Zr2Ti2Se5Te3 (P1), As atom occupying a Te lattice site (site 2 of 3), sublattice concentration 1/9; MVS; DOS near E_F (about ±0.4 eV) 0.213 states/eV per atom
Zr2WMoS8 (Pm), Ta atom occupying a Zr lattice site (site 2 of 2), sublattice concentration 1/8; HSE06+D3(BJ); DOS near E_F (about ±0.4 eV) 0.319 states/eV per atom
Zr4InC2S (P-6m2), neutral C interstitial, cell size N_atoms = 32; DFT-LDA (remark: doubtful: the average over energy may be far from the value at the Fermi level itself, and can even change the other way); DOS near E_F (about ±0.4 eV) 0.341 states/eV per atom
LaAuAgGe2 (I-4m2); HSE06 hybrid DFT; DOS near E_F (about ±0.4 eV) 0.214 states/eV per atom; shear modulus (VRH average) 49.00 GPa; E_Hill 125.0 GPa; elastic stiffness constant C11 155.2 GPa; elastic stiffness constant C12 46.48 GPa; elastic stiffness constant C13 71.91 GPa
Ru3PtAl4 (Pmmm); HSE06 hybrid DFT; DOS near E_F (about ±0.4 eV) 0.284 states/eV per atom
RuCo6 (R-3m), Ni atom occupying a Ru lattice site, 25% Ni-doped; r2SCAN meta-GGA; DOS near E_F (about ±0.4 eV) 0.831 states/eV per atom; DOS spin polarization near E_F -51.95 %; total spin magnetic moment of the cell 47.33 μ_B; largest local magnetic moment (spin contribution) 2.007 μ_B
ScCo4Al8 (I4/mmm); TM; DOS near E_F (about ±0.4 eV) 0.682 states/eV per atom
TiFe3C (Pm-3m), W atom occupying a Ti lattice site, sublattice concentration 1/8; vdW-DF-cx; DOS near E_F (about ±0.4 eV) 0.639 states/eV per atom
MnPt2Sn4 (R-3m), Au atom occupying a Pt lattice site, sublattice concentration 1/8; DFT-LDA; DOS near E_F (about ±0.4 eV) 0.482 states/eV per atom; DOS spin polarization near E_F -21.91 %; total spin magnetic moment of the cell 13.93 μ_B; largest local magnetic moment (spin contribution) 3.418 μ_B
Ba3AuGa (Fmmm); HSE06 hybrid DFT; DOS near E_F (about ±0.4 eV) 0.678 states/eV per atom
kotulskite (PdTe); SCAN+rVV10; DOS near E_F (about ±0.4 eV) 0.499 states/eV per atom
L12-ordered CrPt3, Rh atom occupying a Cr lattice site, sublattice concentration 1/8; DFT (PBEsol) (remark: doubtful); DOS near E_F (about ±0.4 eV) 1.173 states/eV per atom; DOS spin polarization near E_F 45.88 %; total spin magnetic moment of the cell 16.36 μ_B; largest local magnetic moment (spin contribution) 2.683 μ_B
Zr2VTe6 (C2/m); v2-sregTM; DOS near E_F (about ±0.4 eV) 0.468 states/eV per atom; DOS spin polarization near E_F 47.34 %; largest local magnetic moment (spin contribution) 1.615 μ_B
Pd3Cu13 (Amm2), neutral Pd-on-Cu antisite (site 6 of 7), 32-atom cell; vdW-DF3-opt2; DOS near E_F (about ±0.4 eV) 0.332 states/eV per atom
Ta3MoSi2C6 (P3m1); HISS; DOS near E_F (about ±0.4 eV) 0.292 states/eV per atom
Hf4MoC3N2 (R-3m), neutral vacancy on the Hf sublattice (site 1 of 2), cell size N_atoms = 30; SG4; DOS near E_F (about ±0.4 eV) 0.230 states/eV per atom